Simulation summary

Task: estimate the RPBE//rev-vdW-DF2 result for the reaction Rh(Me-amd)(CO)2* + H* → Rh(CO)2* + HMe-amd* on Rh(111) precovered with 10.2 H per nm² (1.57 nm² cell, HMe-amd: N,N'-dimethylacetamidine, Me-amd: N,N'-dimethylacetamidinate) (remark: a ligand is bound by another atom than usual; the barrier may be far too high, as the path may not begin at the reactant's lowest pose; DFT didn't follow the whole path).
Answer: activation barrier from the separately adsorbed reactants 0.76 eV